Crystal & Space group & System & Theory & Remark & Result \\
\hline
zinc-blende InAs & F-43m & interstitial B & DD-RSH-CAM & a lower state may be missing; this method missed its lab check & lowest stable charge 0.00 e \\
AlN(10-10), with one OH on each top Al and one H on each top N & - & surface O atom (bonded to H and Al, and to Mo of the adsorbate; level with the adsorbate-free surface's top heavy atom) beside the adsorbed product of the step O-H* + MoO2Cl2 → O-MoO2Cl* + HCl, coverage 1.08 per nm² & PBEsol ΔSCF on r²SCAN+rVV10 geometries & its lab check passed, but had no case like this; the surface is metastable, as it has a lower form; the product may have lower forms & core-level O 1s binding energy (from the vacuum level of the adsorbate-free surface, calibrated to one measured line) 536.59 eV \\
first intermediate in the aqueous cleavage of the Si-C bond of SiF3-CH3 (a cluster model of a low-k organosilicate) by HF2⁻ & - & 3 further explicit waters, etchant at 1 mol/L, associative path; at this point: adduct & B3LYP-D4/C-PCM & - & Si-C distance (bond to the leaving group) 1.858 Å \\
corundum-type gallium oxide & - & Mo_Ga, q = +3, w/o free-carrier scattering, directional avg. & r²SCAN + T-matrix and Boltzmann transport & this method missed its lab check on dopants that give free carriers; the defect's scattering is probably a little low; the change in the bonds probably reaches beyond the atoms calculated & threshold defect concentration (lowering the lattice thermal conductivity at 300 K by 10%) 4.6e+19 cm⁻³; threshold defect concentration (lowering the lattice thermal conductivity at 300 K by 50%) 7.9e+20 cm⁻³ \\
HfO2 on SiO2 (both amorphous, model 2) & - & Hf atom (bonded to 6 O at 2.00 to 2.47 Å; 3.4 Å into the amorphous HfO2 from the interface) in a stack & HSE06 ΔSCF & atoms' shifts narrowly missed their lab check; one small model of the interface; the frozen core made Hf's shifts 21% too large in test molecules & core-level Hf 4f binding-energy shift (relative to the mean line inside the amorphous HfO2) 0.49 eV \\
TiSi2 & Fddd & free-standing 0.47 nm diameter [100] nanowire, with a the shortest axis and c the longest, 6 atoms per repeat, as Ti2Si4 & RPBE on rescaled r²SCAN geometries & not checked against measurements; partly reconstructed from the ideal cut & excess energy over the bulk crystal (0 K) 1.157 eV/atom; excess energy per nominal surface area (0 K) 1.54 J/m² \\
amorphous InGaZnO_x (In/Ga/Zn molar ratio 10/1/1) & - & Ga atom (bonded to 4 O; 2.35 Å from the defect) at interstitial H (charge -1; as a hydroxyl; nearest metals Ga at 2.4 Å, In at 2.4 Å, Zn at 2.6 Å, In at 2.8 Å and In at 3.1 Å) & DFT-r2SCAN & such values missed their lab check; a learned potential made the glass; metals trap two of the electrons, and in HSE06 such forms are almost never as stable as charge +1; includes a lasting rearrangement of the glass & quadrupole coupling C_Q of ⁷¹Ga 19.1 MHz; field-gradient asymmetry η 0.88 \\
a-Ta2O5 with an OH site density of 4.7 sites/nm² & - & reaction O-H* + MoO2Cl2 → O-MoOCl2(OH)* at a full inhibitor layer of acetic acid (bound by AcOH + OH* → C2H3O2* + H2O; 3.9 per nm²), less one molecule per cell,, surface cell area 1.27 nm² & rev-vdW-DF2//r²SCAN+rVV10 & not checked against measurements; one patch of a glass that a learned potential made; other bonds change too; the slab has a lower form & reaction energy (from the separated reactants to the adsorbed products) -0.88 eV \\
H_i near the a-HfO2/a-InGa3Zn2O8 interface & - & within amorphous InGa3Zn2O8, 1.2 Å off interface 2, attached to 1 O in charge state q = +1, to 2 Zn in charge state q = -1 & TASK & one site in one model; one charge is only metastable; the glass itself may hold the carrier; not converged with the cell's size; the same calculation in HSE06 missed its lab check & transition level above valence band of amorphous InGa3Zn2O8 (+1/-1) 2.72 eV \\
3C-silicon carbide & - & Ni_Si, -1 charge state with 3 unpaired e⁻ & r²SCAN + T-matrix & not checked against measurements; the defect's scattering is probably a little low; a weak resonance can come from the cell's size; leaves out scattering by the defect's spin or reorientation & resonant phonon-scattering frequency 5.9 THz \\
amorphous Si3N4 with surface densities of 4.3 NH2 and 4.3 NH per nm² & - & reaction N-H* + Ru(C6H6)(chd) → N-Ru(chd)(C6H6·H)* (Ru(C6H6)(chd) = (benzene)(1,3-cyclohexadiene)ruthenium), surface cell area 1.16 nm² & r²SCAN+rVV10 & this method missed its lab check on barriers; a lower path may exist; its edge-sharing tetrahedra may be unusually reactive; one patch of a glass that a learned potential made; the slab has a lower form & activation barrier (from the adsorbed state) 1.92 eV; transition-state energy (relative to the separated reactants) 1.01 eV \\
PtSi & Pnma & (111) surface, outer planes as cut: Pt/Si/Si/Pt at depths of 0.0/0.1/0.2/0.3 Å, axes: 5.7 × 3.6 × 6.0 Å & optB88-vdW//rev-vdW-DF2 & not checked against measurements & surface energy 1.38 J/m² \\
O-decorated (11-22)[1-100] symmetric tilt grain boundary in hcp Ru & - & interstitial, 4.23 solute atoms/nm² & PBEsol + Landauer transport & the same calculation in r2SCAN missed its lab check on pure metals' clean boundaries; may not be converged & specific resistance added to the clean boundary's 0.232 fΩ m²; specific resistance 0.625 fΩ m²; mean electron reflection probability 51.0 %; Landauer conductance per area 0.8167 ×10¹⁵ S/m² \\
the aqueous conversion of [VCl(H2O)5]²⁺ (octahedral, triplet) to [VCl(H2O)6]²⁺ (capped trigonal prismatic, triplet) & - & balanced by liquid water & LC-ωPBE-D3(BJ)/SMD//B3LYP-D4 with no outer waters & not checked against measurements & standard Gibbs energy change at 25 °C 48.2 kJ/mol \\
initially bare Si(111), with adatoms and rest atoms (2×2), after adsorbing 7.8 H per nm² & - & reaction H(g) → H(surface), 1.53 nm² cell & r²SCAN+rVV10 & this method missed its lab check on metals; a rebuilt layer, which a real surface needn't reach & mean reaction energy (from zero up to this coverage) -3.28 eV \\
gaseous CFBr3 & - & name: tribromofluoromethane & binary-encounter-Bethe (BEB) theory on Hartree-Fock orbitals with an ωB97M-V threshold & not checked against measurements & peak total electron-impact ionization cross section 13.4 Å²; electron energy at the peak of the ionization cross section 71 eV \\